Computed values

Formula; Space group; System; Method; Remark; Result
tin antimonide SnSb; P4/mmm; uniaxially strained by +1.5% along [110], zero transverse strain; PET-OMAD-S (machine-learned potential); -; "energy relative to the unstrained cell 1.798 meV/atom; uniaxial stress, positive in tension 1.336 GPa"
titanium ruthenium telluride TiRuTe; F-43m; (111)-plane biaxial strain: +4.5%; PET-OMAD-S (machine-learned potential); -; "energy relative to the unstrained cell 39.58 meV/atom; mean in-plane stress, positive in tension 7.972 GPa"
merenskyite (PdTe2); -; (0001)-plane biaxial strain: -2%; MACE-MPA-0 (machine-learned potential); -; "energy relative to the unstrained cell 6.341 meV/atom; mean in-plane stress, positive in tension -1.997 GPa"
barium zirconium titanium oxide Ba2ZrTiO6; Amm2; (100)-plane biaxial strain: -1%; PET-MAD-S 1.6+D3(BJ) (machine-learned potential); -; "energy relative to the unstrained cell 2.317 meV/atom; mean in-plane stress, positive in tension -2.702 GPa"
V4GaS8; F-43m; +2.4% uniaxial strain along [001]; CHGNet 0.3.0 (machine-learned potential); -; "energy relative to the unstrained cell 1.147 meV/atom; uniaxial stress, positive in tension 0.928 GPa"
indium gallium arsenide InGa4As5; R3m; uniaxially strained by +1.6% along [1-100], zero transverse strain; PBE; -; "energy relative to the unstrained cell 1.939 meV/atom; uniaxial stress, positive in tension 1.675 GPa"
Zn5S2Se2Te; I-4m2; uniaxial strain ∥ [001]: +2%; Stillinger-Weber (force field); -; "energy relative to the unstrained cell 1.800 meV/atom; uniaxial stress, positive in tension 1.255 GPa"
AlBNSb; Cm; -2.25% uniaxial strain along [010]; SevenNet-0 (machine-learned potential); -; "energy relative to the unstrained cell 3.538 meV/atom; uniaxial stress, positive in tension -3.122 GPa"
rock-salt SnTe; Fm-3m; +2% biaxial strain in the (001) plane, other dimensions held; PBEsol; -; "energy relative to the unstrained cell 10.03 meV/atom; mean in-plane stress, positive in tension 2.454 GPa"
intermetallic CoAg2Cu; Pmm2; (001)-plane biaxial strain: -3%; PET-OMat-S (machine-learned potential); -; "energy relative to the unstrained cell 12.76 meV/atom; mean in-plane stress, positive in tension -4.533 GPa"
gallium aluminum nitride GaAlN2; P3m1; (0001)-plane biaxial strain: +0.5%; BLYP; -; "energy relative to the unstrained cell 0.692 meV/atom; mean in-plane stress, positive in tension 2.047 GPa"
PbSO3; P21/m; (010)-plane biaxial strain: +2.25%; PET-MAD-S 1.6 (machine-learned potential); -; "energy relative to the unstrained cell 4.549 meV/atom; mean in-plane stress, positive in tension 2.038 GPa"
W2Se3S; -; nanosheet, in-plane strain: +2%, biaxial; PBE; -; "energy relative to the unstrained cell 10.97 meV/atom; mean in-plane stress, positive in tension 2.768 N/m"
AlBN2; P-4m2; +2% biaxial strain in the (110) plane, other dimensions held; MACE-MPA-0 (machine-learned potential); -; "energy relative to the unstrained cell 10.07 meV/atom; mean in-plane stress, positive in tension 9.590 GPa"
Fe2Ru3Ni3; Pmmm; +2.4% uniaxial strain along [010], other dimensions held; PET-OMat-S (machine-learned potential); -; "energy relative to the unstrained cell 6.372 meV/atom; uniaxial stress, positive in tension 6.864 GPa"
bcc Fe; -; +4.5% biaxial (111) strain at constant perpendicular cell length; MEAM (force field); -; "energy relative to the unstrained cell 54.74 meV/atom; mean in-plane stress, positive in tension 14.73 GPa"
HfTiN2; P4/mmm; +2% biaxial strain in the (001) plane, other dimensions held; PBEsol; doubtful; energy relative to the unstrained cell 17.13 meV/atom
intermetallic Ti3MoAl8; Imm2; uniaxial strain ∥ [100]: -2%; EAM (force field); -; "energy relative to the unstrained cell 0.837 meV/atom; uniaxial stress, positive in tension -0.800 GPa"
intermetallic Ru8CuAl7; I4/mmm; (001)-plane biaxial strain: +1.5%; PET-OMat-S (machine-learned potential); -; "energy relative to the unstrained cell 4.943 meV/atom; mean in-plane stress, positive in tension 3.875 GPa"
rock salt TiC; Fm-3m; (111)-plane biaxial strain: +1%; MEAM (force field); -; "energy relative to the unstrained cell 2.978 meV/atom; mean in-plane stress, positive in tension 4.353 GPa"
AuCu3-type ThSn3; -; -3% biaxial (001) strain at constant perpendicular cell length; PET-MAD-S 1.6 (machine-learned potential); -; "energy relative to the unstrained cell 26.23 meV/atom; mean in-plane stress, positive in tension -5.883 GPa"
cesium potassium mercury antimonide CsK3Hg4Sb4; P2/m; uniaxially strained by +4.5% along [100], zero transverse strain; PET-OMat-S (machine-learned potential); -; "energy relative to the unstrained cell 12.46 meV/atom; uniaxial stress, positive in tension 2.179 GPa"
BiSbTe3; -; nanosheet, in-plane strain: -1.5%, biaxial; r²SCAN+D4; -; "energy relative to the unstrained cell 3.906 meV/atom; mean in-plane stress, positive in tension -1.284 N/m"
MnP-type FeP; Pnma; sheared by +3.38% between the [010] and [001] axes; PET-OMat-S (machine-learned potential); -; "energy relative to the unstrained cell 6.273 meV/atom; shear stress 5.189 GPa"
zinc blende SiGe; -; (001)-plane biaxial strain: -1%; r2SCAN; -; "energy relative to the unstrained cell 2.239 meV/atom; mean in-plane stress, positive in tension -1.707 GPa"
G-phase Zr6Co7Al16; -; uniaxial strain ∥ [001]: +1%; EAM (force field); -; "energy relative to the unstrained cell 0.152 meV/atom; uniaxial stress, positive in tension 0.327 GPa"
cadmium zinc sulfide CdZn2S3; Imm2; (100)-plane biaxial strain: +1%; Stillinger-Weber (force field); -; "energy relative to the unstrained cell 1.570 meV/atom; mean in-plane stress, positive in tension 1.157 GPa"
barium strontium titanium oxide BaSrTi2O6; Pm; (100)-plane biaxial strain: -0.8%; PBEsol; -; "energy relative to the unstrained cell 1.109 meV/atom; mean in-plane stress, positive in tension -1.544 GPa"
Zr3Ge3N8; R3; -1% biaxial strain in the (0001) plane; r2SCAN; -; "energy relative to the unstrained cell 2.017 meV/atom; mean in-plane stress, positive in tension -2.246 GPa"
hafnium zirconium oxide HfZrO4; P-4m2; (001)-plane biaxial strain: +0.8%; PBEsol; -; "energy relative to the unstrained cell 2.336 meV/atom; mean in-plane stress, positive in tension 4.622 GPa"
HfGe2TiO8; C2/m; (010)-plane biaxial strain: -2%; PET-OMat-S (machine-learned potential); -; "energy relative to the unstrained cell 9.654 meV/atom; mean in-plane stress, positive in tension -7.440 GPa"
4H-SiC; -; +1.6% biaxial (11-20) strain at constant perpendicular cell length; EDIP (force field); -; "energy relative to the unstrained cell 9.192 meV/atom; mean in-plane stress, positive in tension 8.686 GPa"